Computed values

Cu₃Ge(001) on CoSi₂(111) by r²SCAN+rVV10 -> work of separation 2.24 J/m², shortest distance across 2.25 Å, contact potential -0.57 eV